With DFT (PBE), we obtain for the (110) surface plane of PdFe<sub>3</sub> (space group Fm-3m) (4.1-Å-thick slab) (remark: doubtful: it includes the strain energy of another functional's geometry) a surface energy of 1.99 J/m². With PBE+rVV10L, we obtain for the (110) surface plane of CoSbO<sub>4</sub> (space group Imma) (6.3-Å-thick slab) an ionization potential of 5.75 eV. With rev-vdW-DF2, we obtain for the (001) surface plane of MnAs (space group Pnma) (8.9-Å-thick slab) a net magnetic moment of 1.01 μB per atom. With DFT (PBEsol), we obtain for a Pb-for-Ga substitution in ThGa<sub>2</sub> (space group P6/mmm) (doped at 1 in 16, biaxially strained by -0.75% in the (0001) plane) a substitution energy of 1.82 eV.